r²SCAN + harmonic transition-state theory run on Ti5Si3 in #193, carbon diffusing interstitially, in the slowest direction, within the (001) plane (remark: not checked against measurements; a lower path may have been missed) finished: common logarithm of the diffusion constant in m² s⁻¹ at 100 °C = -57.6, common logarithm of the diffusion constant in m² s⁻¹ at 400 °C = -34.3, common logarithm of the diffusion constant in m² s⁻¹ at 800 °C = -23.5, activation energy for diffusion from the Arrhenius slope at 400 °C = 3.86 eV, base-10 logarithm of the Arrhenius prefactor for diffusion in m²/s at 400 °C = -5.4
PBEsol on HSE06 geometries run on c-In2O3, technetium on the indium site (Tc_In), charge +2, spin 1, on the In site with 6 O at a mean 2.19 Å, about C2 symmetry, nucleus: In with 6 O at 2.12 to 2.31 Å, 3.38 Å from the atom with the most spin, mean of 2 alike (remark: the isotropic part lacks core polarization) finished: ¹¹⁵In isotropic hyperfine constant = 131 MHz, anisotropic ¹¹⁵In hyperfine interaction constant b (A∥ = a + 2b) = 3.37 MHz
DD-RSH-CAM run on InAl3P4 in P-43m, Co on Al's site, an ordered alloy (remark: less sure for a partly filled d or f shell; this method missed its lab check) finished: (0/1−) charge transition level above the VBM = 0.35 eV, (0/1−) charge transition level below the CBM = 2.20 eV
r²SCAN+rVV10 run on polar orthorhombic (Pca21) HfO2 with Gd on 12.5% of the cation sites and compensating vacancies on 3.12% of the O sites, (111) film at -2% biaxial strain, one quasi-random Hf28Gd4O62 cell, uniform polarization reversal with the polar and spacer layers swapping roles (remark: includes an atom's hop to another site) finished: mean anion–cation relative displacement = 0.504 Å, average dynamical charge per anion along the switching path = -1.97 e
rev-vdW-DF2 run on layer of adsorbed CH3O on aluminum-terminated Ni2Al3 (10-11), 1.21 nm² cell (remark: not checked against measurements; the surface itself rearranges) finished: mean formation energy per adsorbate at 8.3 per nm², referenced to CH4(g), H2O(g) and H2(g) = -0.41 eV, mean formation energy per adsorbate at 9.1 per nm², referenced to CH4(g), H2O(g) and H2(g) = -0.34 eV, mean formation energy per adsorbate at 10.8 per nm², referenced to CH4(g), H2O(g) and H2(g) = -0.15 eV
rev-vdW-DF2//r²SCAN+rVV10 run on hydroxylated monoclinic ZrO2(-111), with 4.5 bridging OH per nm², reaction O-H* + AlMe2(OiPr) → O-AlMe(OiPr)* + CH4 (first ligand exchange), 1.33 nm² cell (remark: not checked against measurements) finished: reaction energy from separated reactants to separated products = -3.69 eV, ΔE_rxn (separated reactants → separated products, best site found) = -3.77 eV, energy of the adsorbed products relative to the separated reactants, prior to desorption = -3.81 eV, ΔE for desorption of the volatile product = 0.11 eV
r2SCAN meta-GGA run on Ta4N3 in #139, tin on the tantalum site (Sn_Ta), vacancy-ordered rock-salt structure, the lowest of the inequivalent sites finished: Sn Bader charge = 0.91 e, atomic magnetic moment of tin = 0 μB, Ω_rel = 5.2 Å^3, shortest tin-nitrogen distance = 2.33 Å, shortest tin-tantalum distance = 2.72 Å
HSE06 on r²SCAN geometries run on amorphous InGaZnO4 (cooled at 3 K/ps), O atom (bonded to 1 In, 1 Ga and 2 Zn; to 2 In, 1 Ga and 1 Zn without the defect; 2.62 Å from the defect) at an O vacancy holding two H (charge 0; as two H on metals; the missing O was bonded to 2 In and 2 Zn; nearest metals In at 2.0 Å, Zn at 2.0 Å, Zn at 2.2 Å, In at 2.7 Å and Ga at 3.3 Å) (remark: such values missed their lab check; a learned potential made the glass) finished: ¹⁷O quadrupole coupling C_Q (eQV_zz/h) = 3.93 MHz
DFT (PBEsol) run on Rh(111) with no preadsorbed species, band of the C-C stretch of CH bonded to two C and Rh (mixed with the skeletal bend at Rh bonded to two C and 9 Rh; the lower in wavenumber of 2 such; one mode per cell) at the reacting site before the step C5H5* + H* → CpH (earlier: CpH dissociates at a bond to H), 1.0 nm² cell finished: average bond length for the stretching mode = 1.470 Å
r²SCAN molecular dynamics run on (10-10) facet of wurtzite-structure ZnO, bare before replacement of O by 2 Cl at 1.5 nm⁻², recoil ejection of Zn from the surface, kick along the outward normal to the Zn atom, which has 2 Zn-O and 2 Zn-Cl bonds to the surface and lies 2.85 Å below the highest atom, 1.34 nm² cell at 0 K (remark: not checked against measurements; it probably comes clear as an ion, and the cost of making it neutral is counted; it probably has to squeeze past another atom) finished: threshold recoil energy at which the Zn leaves as ZnCl = 13.5 eV
rev-vdW-DF2 run on a-SiO2 terminated by OH at an areal density of 4.1 nm⁻², band of the symmetric C-H stretch of CH3 bonded to C (one mode per cell) at the reacting site before the step O-H* + O-Ru(EtCp)* → (O)2Ru* + EtCpH (earlier: Ru(EtCp)(dmpd) binds at O-H and loses dmpd as Hdmpd; dmpd = 2,4-dimethylpentadienyl), 1.5 nm² cell (remark: such values missed their lab check in r2SCAN+rVV10; one small patch, and a learned potential made the glass) finished: band position (harmonic approximation) = 2937 1/cm
HSE06 ΔSCF on r²SCAN+rVV10 geometries run on bare m-HfO2(001) surface, surface Hf atom (bonded to 5 O and H, and to 2 C of the adsorbate; 0.8 Å below the adsorbate-free surface's top heavy atom) beside intact adsorbed ZnEt2, coverage 0.95 per nm² (remark: its lab check passed, but had no case like this; the surface is metastable, as it has a lower form; its calibration, in a metal, may not carry over; less sure for a transition metal in a compound) finished: Hf 4f7/2 binding energy (referenced to the vacuum level of the adsorbate-free surface, calibrated to one measured line) = 22.22 eV
r2SCAN meta-GGA run on amorphous gallium zinc oxide with an atomic Ga:Zn ratio of 5:1, O atom (bonded to 2 Ga and 1 Zn; 2.49 Å from the defect) at an O vacancy holding one H (charge -1; as H on metal; the missing O was bonded to 3 Ga; nearest metals Ga at 1.5 Å, Ga at 1.5 Å, Ga at 1.8 Å, Ga at 3.3 Å and Ga at 3.5 Å) (remark: not checked against measurements; a learned potential made the glass; metals trap two of the electrons; without the cell's charged background, about 0.2 eV higher per unit of positive charge; with the core hole its sign may differ) finished: initial-state oxygen 1s core-electron binding energy minus its mean value in the film without defects = 0.40 eV, defect-induced initial-state shift in the O 1s binding energy of the same atom = -0.18 eV
HSE06 hybrid DFT run on an O vacancy with added N near the interface of Al2O3 on Al0.25Ga0.75N(0001), 1.1 Å into the amorphous Al2O3 from interface 2, the N face, (000-1), of Al0.25Ga0.75N against Al2O3 (remark: one site in one model) finished: integrated spin density in charge state +1 = 0.00 μB, d(N–N), shortest bond of the N atom, q = +1 = 1.594 Å, IAO charge on the nitrogen atom (q = +1) = -0.73 e
binary-encounter-Bethe (BEB) theory on Hartree-Fock orbitals with an ωB97M-V threshold run on gaseous GaMe(iPr), name: isopropyl(methyl)gallium (remark: this method missed its lab check) finished: maximum total electron-impact ionization cross section = 14.7 Å²
RPBE run on CoAl in Pm-3m, in tension along [100], other stresses relaxed (remark: not checked against measurements; in r2SCAN an instability sets in before the peak) finished: ε_eng at peak tensile stress = 60 %